Calculated properties

Task: estimate the r2SCAN result for Li₄Pd₂TlGe [No. 115].
Answer: shortest Li–Pd bond length 2.57 angstrom, shortest Pd–Ge bond length 2.57 angstrom, smallest lithium–lithium separation d_min 2.62 angstrom and shortest Li–Tl bond length 2.78 angstrom

Task: estimate the r2SCAN+rVV10 result for C₃H₁₀N₂O₅ [No. 33].
Answer: shortest H–O bond length 0.98 angstrom, shortest H–N bond length 1.02 angstrom, shortest C–H bond length 1.09 angstrom and shortest C–O bond length 1.25 angstrom

Q: What does r2SCAN give for PrRuSi₂ [No. 11]?
A: The shortest Ru–Si bond length is 2.37 angstrom and the shortest Pr–Si bond length is 3.01 angstrom.

Task: estimate the r2SCAN result for Sc₂Cu₂Ag [No. 127].
Answer: smallest copper–copper separation d_min 2.50 angstrom, shortest Sc–Cu bond length 2.67 angstrom and shortest Cu–Ag bond length 2.83 angstrom